* Cd4SSe2Te in Pm, neutral Cd interstitial, under -1% of biaxial strain in the (001) plane (on the ordered crystal's own axes), 32-atom cell: PBEsol maximum atomic displacement in the host lattice 0.178 Å
* InGa₃Al₂As₆ in P3m1, neutral aluminum self-interstitial, 36 atoms per supercell: PBE maximum atomic displacement in the host lattice 2.262 Å
* ScZnSi in P-6m2, neutral H interstitial, 36-atom cell: r²SCAN maximum atomic displacement in the host lattice 0.359 Å
* In₂GaN₃ in P3m1, neutral lithium interstitial defect, 36 atoms per supercell: PBE maximum atomic displacement in the host lattice 0.136 Å